HSE06 predicts that a neutral Pb-on-Te antisite (next to 3 K, 1 Pb and 2 Zr) in K2PbZrTe4 (space group P2/m) (32-atom cell, from the pure elements) (remark: doubtful: it includes the strain energy of another functional's geometry) has an energy of formation of 2.93 eV.

WC gives V$_\text{Ga}^{×}$ (site 3 of 3) in tetragonal ordered NbGa$_{1.5}$Al$_{1.5}$ (space group P$\bar{4}$m2, No. 115) (32-atom supercell, elemental reference states) (remark: doubtful: it includes the strain energy of another functional's geometry) an energy of formation of 2.27 eV.

PBEsol predicts that V$_\text{Co}^{×}$ in B2 ZrCo (space group Pm$\bar{3}$m, No. 221) (supercell of 32 atoms, under zirconium-rich conditions) (remark: not the ground state) has an energy of formation of 0.31 eV.

r2SCAN gives V$_\text{Zr}^{×}$ (site 2 of 3) in trigonal As2 Hf1 Sb2 Zr3 (space group P3m1, No. 156) (32-atom supercell, elemental reference states) an energy of formation of 2.99 eV.

SevenNet-l3i5 (machine-learned potential) predicts that K$_\text{i}^{×}$ in trigonal Cs1 F6 K1 Se1 (space group P312, No. 149) (27-atom supercell, elemental reference states) has an energy of formation of -2.65 eV.

SevenNet-l3i5 (machine-learned potential) predicts that a neutral Sn-on-Hg antisite in EuHgSnS4 (space group Ama2) (28-atom cell, from the pure elements) has an energy of formation of -0.26 eV.

PBEsol gives V$_\text{Ga}^{×}$ (site 4 of 5) in orthorhombic Al1 Ga5 P3 Sb3 (space group Pmm2, No. 25) (24-atom supercell, elemental reference states) (remark: doubtful) an energy of formation of 3.73 eV.

MS0 gives V$_\text{Zn}^{×}$ in cubic La1 Sc1 Zn4 (space group F$\bar{4}$3m, No. 216) (24-atom supercell, elemental reference states) (remark: doubtful: it includes the strain energy of another functional's geometry) an energy of formation of 1.51 eV.

SevenNet-0 (machine-learned potential) predicts that V$_\text{Hf}^{×}$ (next to 6 N) in trigonal C3 Hf8 N3 S2 (space group P$\bar{3}$m1, No. 164) (48-atom supercell, elemental reference states) has an energy of formation of 2.32 eV.

r2SCAN+rVV10 predicts that V$_\text{Fe}^{×}$ (site 2 of 3) in tetragonal Fe7 Ir1 (space group I4/mmm, No. 139) (supercell of 32 atoms, under iridium-rich conditions) has an energy of formation of 2.22 eV.

LDA gives Ta$_\text{W}^{×}$ (site 1 of 2) in monoclinic N5 Ta1 W4 (space group Cm, No. 8) (30-atom supercell, elemental reference states) (remark: doubtful: it includes the strain energy of another functional's geometry) an energy of formation of -2.29 eV.

optPBE-vdW predicts that V$_\text{Ti}^{×}$ in orthorhombic Mg2 O4 Ti1 (space group Pbam, No. 55) (28-atom supercell, elemental reference states) (remark: doubtful: it includes the strain energy of another functional's geometry) has an energy of formation of 15.00 eV.

rVV10 predicts that V$_\text{Mg}^{×}$ (site 2 of 2) in monoclinic Cd1 Mg2 O6 Sn3 (space group Cm, No. 8) (48-atom supercell, elemental reference states) has an energy of formation of 6.71 eV.

optB86b-vdW predicts that a neutral Te interstitial in Pd2SbTe3 (space group P-3) (36-atom cell, from the pure elements) (remark: doubtful: it includes the strain energy of another functional's geometry) has an energy of formation of 1.55 eV.

HSE06+D3(BJ) gives V$_\text{S}^{×}$ (site 7 of 7) in monoclinic Mo3 S7 Te1 W1 (space group Pm, No. 6) (24-atom supercell, elemental reference states) (remark: doubtful: it includes the strain energy of another functional's geometry) an energy of formation of 4.00 eV.

PET-OMat-S (machine-learned potential) gives Cu$_\text{i}^{×}$ in cubic Cu3 S4 Ti1 (space group P$\bar{4}$3m, No. 215) (32-atom supercell, elemental reference states) an energy of formation of -0.27 eV.

r2SCAN gives V$_\text{H}^{×}$ in tetragonal NaAlH$_4$ (60-atom supercell, elemental reference states) an energy of formation of 1.42 eV.

PBEsol predicts that a neutral C interstitial in BaMgAu (space group P-6m2) (24-atom cell, from the pure elements) (remark: doubtful) has an energy of formation of 2.11 eV.

PET-MAD-S 1.6 (machine-learned potential) predicts that V$_\text{Mg}^{×}$ (site 4 of 7) in orthorhombic Mg14 Sn1 Y1 (space group Amm2, No. 38) (32-atom supercell, elemental reference states) has an energy of formation of 1.02 eV.

optPBE-vdW predicts that V$_\text{Cd}^{×}$ (next to 1 Se and 3 Te) in monoclinic Cd4 Hg2 Se3 Te3 (space group Pm, No. 6) (24-atom supercell, elemental reference states) (remark: doubtful: it includes the strain energy of another functional's geometry) has an energy of formation of 1.76 eV.

LDA predicts that Y$_\text{In}^{×}$ in rhombohedral In1 Pd4 Sc2 Y1 (space group R$\bar{3}$m, No. 166) (32-atom supercell, elemental reference states) (remark: doubtful: it includes the strain energy of another functional's geometry) has an energy of formation of -0.16 eV.

HSE06 gives a neutral Lu-on-Rh antisite in C15 LuRh2 (space group Fd-3m) (24-atom cell, Lu-rich) (remark: doubtful: it includes the strain energy of another functional's geometry) an energy of formation of 0.14 eV.

PET-MAD-S 1.6 (machine-learned potential) predicts that V$_\text{Mo}^{×}$ (site 1 of 3) in triclinic C8 Hf2 Mo3 Ta3 (space group P1, No. 1) (32-atom supercell, elemental reference states) has an energy of formation of 2.85 eV.

PBEsol gives a neutral In-on-Mg antisite (9-fold site) in SrMg5In2 (space group Immm) (24-atom cell, from the pure elements) (remark: doubtful: it relaxed to a cell whose proportions differ from the given one's by over 8%) an energy of formation of -0.15 eV.

LDA gives a neutral S-on-Te antisite (site 2 of 3) in Zn6SSe2Te3 (space group Cm) (24-atom cell, from the pure elements) (remark: doubtful: it includes the strain energy of another functional's geometry) an energy of formation of -0.56 eV.

r2SCAN gives V$_\text{Sn}^{×}$ in orthorhombic Ge5 Sn1 (space group Pmm2, No. 25) (supercell of 24 atoms, under tin-rich conditions) an energy of formation of 2.66 eV.

PBEsol gives V$_\text{Hf}^{×}$ (13-fold site) in hexagonal Hf6 In2 Pd1 (space group P$\bar{6}$2m, No. 189) (27-atom supercell, elemental reference states) an energy of formation of 2.23 eV.

HSE06 gives V$_\text{Rh}^{×}$ (next to 2 Pd, 8 Rh and 2 Ru) in tetragonal Pd1 Rh6 Ru1 (space group P4/mmm, No. 123) (32-atom supercell, elemental reference states) (remark: doubtful: it includes the strain energy of another functional's geometry) an energy of formation of 2.09 eV.

PBEsol predicts that a neutral Nb-on-Fe antisite in Nb2FePtSn2 (space group I-42d) (24-atom cell, from the pure elements) (remark: doubtful) has an energy of formation of 4.00 eV.

LDA gives V$_\text{W}^{×}$ (site 2 of 2) in orthorhombic N4 Nb1 Ti1 W2 (space group Pmm2, No. 25) (32-atom supercell, elemental reference states) (remark: doubtful: it includes the strain energy of another functional's geometry) an energy of formation of -0.18 eV.

r2SCAN+D3(BJ) predicts that a neutral Te vacancy in TiTe2 (space group R-3m) (36-atom cell, Ti-rich) has an energy of formation of 0.92 eV.

r2SCAN+rVV10 gives Hf$_\text{Al}^{×}$ (next to 3 Al, 1 Hf and 12 Mn) in trigonal Al3 Hf1 Mn8 (space group P3m1, No. 156) (36-atom supercell, elemental reference states) (remark: doubtful: it includes the strain energy of another functional's geometry) an energy of formation of -0.60 eV.